Simulation summary

K$_{2}$AuAs (space group Cmcm) was studied in GGA-PBEsol, where its conduction-band effective mass equals 0.27 mₑ.